Simulation summary

DD-PBE0 on HSE06 geometries gives a Mg-on-Hf substitution adjacent to a Ta-on-Hf substitution in monoclinic HfO2 (defect charge -2, electron spin 1/2, point symmetry ~C1) a spin population summed over all Hf atoms of 0.08 electrons, a spin population summed over all Mg atoms of 0.00 electrons, a spin population summed over all O atoms of 0.25 electrons and a spin population summed over all Ta atoms of 0.66 electrons.